SrCaYBiO₆ (P2₁, No. 4) was studied in DFT (r2SCAN), where its calculated Eg equals 2.8 eV.